formula	space group	method	remark	ΔE_mix vs. R-3m LiAg3O2 and R-3m InAg3O2 [meV atom⁻¹]
Ag6InLiO4	R-3m	GGA-PBEsol	doubtful: the cell and its end members may not have kept one structure	28.40